{"formula": "atomic Al adsorbed on Al/Rh-terminated RhAl(110) precovered with 4.9 AlCl per nm²", "case": "1.01 nm² cell", "xc": "rev-vdW-DF2", "net QTAIM charge on the adsorbate [e]": 1.38, "ΔΦ (after minus before adsorption) [eV]": -0.44, "highest-frequency harmonic mode of the adsorbate [1/cm]": 304}
{"formula": "SiI2N(CH3)2/C54-TiSi2(131) (Si/Ti-terminated, axis convention a < b < c)", "xc": "rev-vdW-DF2", "remark": "an adsorbate has partly split; some starts fell apart, so it may be short-lived", "net QTAIM charge on the adsorbate [e]": -0.71, "ΔΦ upon adsorption (1 adsorbate per 1.11 nm²) [eV]": 0.13, "highest-frequency harmonic mode of the adsorbate [1/cm]": 3048}
{"formula": "Ni(CH2CHCH2)2/Si-terminated NiSi2(111) with an I precoverage of 5.2 nm⁻²", "case": "cell cross-section 1.15 nm^2", "xc": "rev-vdW-DF2", "net QTAIM charge on the adsorbate [e]": -1.12, "ΔΦ (after minus before adsorption) [eV]": -0.46, "highest-frequency harmonic mode of the adsorbate [1/cm]": 3135}
{"formula": "adsorbed CF2 on bare Re(0001)", "case": "molecular adsorption, coverage 0.95 nm⁻²", "xc": "r2SCAN+rVV10", "remark": "at best metastable, as a reacted form is lower in r2SCAN+rVV10", "net atoms-in-molecules (Bader) charge on the adsorbate [e]": -0.82, "change in surface work function due to the adsorbate [eV]": 0.26}